Simulation summary

Task: estimate the LDA result for the (010) facet of In$_{2}$GaP$_{3}$ (Imm2, #44) (6.1 Å thick film).
Answer: ionization energy 5.19 eV

Q: What does LDA give for 1T-HfSe2 (P-3m1)?
A: The volume is 23.3 Å³/atom.

Task: estimate the r2SCAN+rVV10 result for a sheet of LiSbO2 (P4mm) (2 layers) (remark: doubtful).
Answer: electron affinity 2.92 eV

Task: estimate the MACE-MPA-0 (machine-learned potential) result for Cd substituting for In in Sc3InN4 (P4/mmm) (1 in 4).
Answer: substitution energy 0.95 eV

Q: What does PBEsol give for MgSn$_{2}$ZnO$_{4}$ (P4/mmm, #123)?
A: The volume is 13.3 Å³/atom.

Q: What does PBEsol give for the (100) facet of theta-Al$_{2}$O$_{3}$ (22.9 Å thick film)?
A: The ionization energy is 6.83 eV.

Task: estimate the r2SCAN+SOC result for the (11$\bar{2}$0) facet of InBP$_{2}$ (R3m, #160) (7.3 Å thick film).
Answer: electron affinity 4.42 eV

Q: What does r2SCAN give for an ultrathin sheet of ordered MoTe$_{1.5}$S$_{0.5}$ (Cm, #8) (number of layers: 2)?
A: The calculated smallest direct gap is 0.814 eV.